We ran DFT-PBE on Al2AsP (P3m1) and found that its elastic Debye temperature is 441.2 K.

When FeNiO2 (P3m1) is calculated with DFT-PBEsol, the net magnetic moment is 1.50 μB/atom.

When CaCdBr4 (C2/m) is calculated with PET-OMat-S+D3(BJ) (machine-learned potential), the shear modulus (Hill average) is 8.23 GPa and the Young's modulus (Hill average) is 21.27 GPa.

We ran PBE+U on Gd2Mn12Co5 (R-3m) and found that its lattice constant a is 8.596 Å and its lattice constant c is 11.85 Å.

When AgInCuSn (Pm) is calculated with DFT-PBE, the density of states within about 0.2 eV of the Fermi level is 0.366 states/eV per atom.

We ran DFT-PBEsol on SnSi3O8 (P2/m) (uniaxial strain ε = -0.75% along [001]) and found that its longest distance from Sn to its first shell of neighbours is 2.072 Å and its mean transverse strain is 0.254 %.

When WSnS4 (P-3m1) (constrained to the WReS4 lattice) is calculated with DFT-r2SCAN, the density of states within about 0.4 eV of the Fermi level is 0.199 states/eV per atom.

We ran SevenNet-l3i5 (machine-learned potential) on Ag5NiSn2 (Pmm2) (+6.75% [001]/[010] shear strain) and found that its energy relative to the unstrained cell is 3.934 meV/atom and its shear stress is 1.033 GPa.